formula & symmetry & measured & method & E$_{f}$ [eV/atom] \\
\hline
zinc-blende CdSe & F$\bar{4}$3m & CdSe (hexagonal, P63mc): formation enthalpy = -144.8 kJ/mol (298 K) & HSEsol & -0.73 \\